[BEEF-vdW] Sr2Pd4GeAs3 (P-4m2), neutral vacant Pd site (VPd) (site 1 of 3), 30-atom cell, from the pure elements (remark: doubtful: it includes the strain energy of another functional's geometry): formation energy E_f = 0.97 eV
[vdW-DF2] MnPt5P (P4/mmm), neutral N interstitial, 28-atom cell, from the pure elements (remark: doubtful: it includes the strain energy of another functional's geometry): formation energy E_f = 3.84 eV
[GGA-PBEsol] Ni2GaGeO6 (R3), neutral vacant Ni site (VNi) (site 1 of 2), 40-atom cell, from the pure elements: formation energy E_f = 1.46 eV
[r²SCAN] Ba2Pd6SiP (R-3m), neutral P interstitial, 30-atom cell, from the pure elements: formation energy E_f = 0.43 eV
[GGA-PBEsol] CsKSb3 (Fmmm), neutral vacant Sb site (VSb) (8-fold site), 30-atom cell, from the pure elements: formation energy E_f = 0.98 eV
[r²SCAN+SOC] Hf2MoGa5 (I4/mmm), neutral N interstitial, 32-atom cell, from the pure elements (remark: doubtful: it includes the strain energy of another functional's geometry): formation energy E_f = 0.24 eV
[r²SCAN] CaCuW2O8 (P-1), neutral Cu antisite on the W site (CuW), 36-atom cell, from the pure elements: formation energy E_f = 11.11 eV
[GGA-PBEsol] Rb4IrO4 (C2/m), neutral vacant Rb site (VRb) (6-fold site), 36-atom cell, from the pure elements: formation energy E_f = 1.53 eV
[HSE] Rb2Na2ThO4 (C2/m), neutral vacant O site (VO) (3-fold site), 27-atom cell, from the pure elements (remark: doubtful: it includes the strain energy of another functional's geometry): formation energy E_f = 5.50 eV
[GGA-PBEsol] Sr3Rh2Zn (R-3c), neutral vacant Zn site (VZn), 24-atom cell, from the pure elements: formation energy E_f = 1.33 eV
[PET-OMat-S (machine-learned potential)] Cr2Ir9Ni (P4/mmm), neutral Cr antisite on the Ir site (CrIr) (site 3 of 4), 48-atom cell, from the pure elements: formation energy E_f = 0.07 eV
[r²SCAN] Sc4InAlN6 (Pmm2), neutral Sc-on-Al antisite, 48-atom cell, from the pure elements: formation energy E_f = -2.12 eV